[HSE06-D3(BJ)//r2SCAN+rVV10] otherwise clean Si(001)-2×1, with one C atom just under the site, reaction H* + H* → H2(g) (recombinative desorption) at neighbouring atoms of two dimers in one row (Si-H and Si-H), 2.36 nm² cell (remark: not checked against measurements; a bare dimer is flat rather than buckled in some state; a state with two lone dangling bonds may have a lower, spin-polarized form): reaction energy including product desorption = 2.27 eV, surface reaction energy excluding product desorption = 2.20 eV, desorption energy of the gaseous product = 0.07 eV
[r2SCAN+rVV10//rev-vdW-DF2] the reaction Al(N(CH3)2)Cl* → Al(N(CH3)2)* + Cl* on Al/Co-terminated CoAl(110) (remark: this method puts whole depositions too far uphill; the slab's lower magnetic state isn't used): ΔrE for separately adsorbed species = -0.14 eV
[HSE06-D3(BJ)//r2SCAN+rVV10] amorphous SiO2 with 4.1 OH per nm², reaction O-H* + SiMe3(NHSiMe3) → O-SiMe3* + SiMe3(NH2) (SiMe3(NHSiMe3) = hexamethyldisilazane), 1.45 nm² cell (remark: not checked against measurements; one patch of a glass that a learned potential made; the reference surface relaxed to a lower form; the slab has a lower form): ΔEr for forming the adsorbed products from the non-interacting reactants = -1.52 eV, ΔE, separated reactants → separated products = -0.78 eV, desorption energy of the gaseous by-product = 0.74 eV
[r2SCAN+rVV10//rev-vdW-DF2] the reaction CF2O* → CF2* + O* on Co(0001) (remark: not checked against measurements): ΔrE for separately adsorbed species = -0.23 eV
[optB88-vdW//rev-vdW-DF2] the reaction NH2* → NH* + H* on Ir(211) (remark: not checked against measurements): ΔrE for separately adsorbed species = 0.14 eV
[rev-vdW-DF2] Mo(CH3)Cl* → Mo(CH3)* + Cl* on Mo(110) (remark: this method puts whole depositions too far uphill): ΔrE for separately adsorbed species = 0.26 eV
[rev-vdW-DF2//r2SCAN+rVV10] bare W(110) slab, reaction HfI4 → HfI3* + I*, 1.13 nm² cell (remark: not checked against measurements; other bonds change too): ΔEr for forming the adsorbed products from the non-interacting reactants = -4.94 eV
[r2SCAN+rVV10] bare TiN(100) slab, reaction ZnEt2 → C4H9Zn* + H* (by C-H scission, on the surface's metal atoms; ZnEt2 = diethylzinc), 1.16 nm² cell (remark: not checked against measurements): ΔEr for forming the adsorbed products from the non-interacting reactants = -0.32 eV
[r2SCAN+rVV10//rev-vdW-DF2] SiFCH3(ads) → SiCH3(ads) + F(ads) on NiSi(111) with mixed Ni/Si termination (remark: not checked against measurements): ΔrE for separately adsorbed species = -1.06 eV
[optB88-vdW//r2SCAN+rVV10] bare Ru(0001) slab, reaction Hf(NEtMe)4 → C12H31HfN4* + H* (by C-H scission; Hf(NEtMe)4 = tetrakis(ethylmethylamido)hafnium) at a full inhibitor layer of butanal (bound by butanal → C4H7O* + ½ H2; 3.8 per nm²), 1.57 nm² cell (remark: not checked against measurements; the inhibitors move aside, over an unknown barrier): ΔEr for forming the adsorbed products from the non-interacting reactants = -0.03 eV
[RPBE//r2SCAN+rVV10] Si(100)-(2×1) passivated with one H per dimer atom (two per dimer), etch step (*Ge)(*Si)(*SiH)SiH + F2(g) → (*Ge)(*SiH)SiHF + *SiF (F2 breaking the Si-Si back bond; Ge in place of one of the site's Si neighbours), 1.18 nm² cell (remark: not checked against measurements): reaction energy referenced to the separated reactants = -6.05 eV
[rev-vdW-DF2//r2SCAN+rVV10] Nb(110) with 0.8 F per nm² on its terrace, etch step *NbF + *F → NbF2(g) (the Nb is an adatom, and takes F from the terrace), 1.23 nm² cell (remark: not checked against measurements): reaction energy excluding product desorption = -0.42 eV